DFT results

Within DFT-LDA, SrLaAu2P2 (P-3m1) (-3.6% uniaxial strain along [11-20], other dimensions held) is found to have a density of states within about 0.2 eV of the Fermi energy of 0.365 states/eV per atom.
NaSbSSe (R3m) was studied in PET-OMAD-S (machine-learned potential), where its lowest zone-center optical phonon frequency (negative if imaginary) equals 69.60 cm^-1.
Within N12, B₂Al₅As₄Sb₃ (R3m) is found to have a bulk modulus B_0 of 72 GPa.
Within r2SCAN meta-GGA, Ba2ZrTiO6 (Fm-3m) (-1.5% uniaxial strain along [111]) (remark: without LO-TO splitting) is found to have a maximum zone-center phonon frequency (no LO-TO splitting) of 789 cm^-1.